Simulation summary

## GeSe2 (germanium diselenide) [Fdd2, #43], Rh(Ge) defect (site 2 of 2), 1/12 substitution
r2SCAN meta-GGA results
substitution energy: 0.90 eV

## D022 VPt3 [I4/mmm, #139], Fe(Pt) defect (site 2 of 2), 1/24 substitution
r2SCAN meta-GGA results
substitution energy: 0.48 eV